First-principles data

We ran DFT (PBEsol) on a sheet of InGa5Te6 (-1.2% biaxial strain in its plane) and found that its mean electron effective mass is 0.38 m_e.
When LiYInP<sub>2</sub> (#47) is calculated with LAK (remark: doubtful: it includes the strain energy of another functional's geometry), the formation energy is -0.63 eV/atom.
When SmLa (#166) is calculated with DFT (PBEsol), the net magnetic moment is 3.20 μB/atom.
We ran TPSS on Ni<sub>5</sub>Ge<sub>3</sub> (#15) (+2% uniaxial strain along [001]) and found that its volume is 12.2 Å³/atom.
When HZO (#125) is calculated with GLLB-SC, the mean electron effective mass is 0.91 m_e.
We ran HSE06 hybrid DFT on AuInCl4 (C2/m) and found that its computed smallest direct gap is 2.273 eV.
We ran PET-MAD-S 1.6 (machine-learned potential) on CsGaF<sub>4</sub> (#119) and found that its shear modulus (Hill average) is 8.38 GPa, its Young's modulus (Hill average) is 21.99 GPa, its elastic constant C11 is 36.11 GPa, its elastic constant C12 is 10.04 GPa, its elastic constant C13 is 14.94 GPa and its elastic constant C33 is 25.03 GPa.
We ran PET-OMAD-S (machine-learned potential) on Ga3N2P (P3m1) (-1.2% biaxial strain in the (0001) plane) and found that its volume is 13.7 Å³/atom.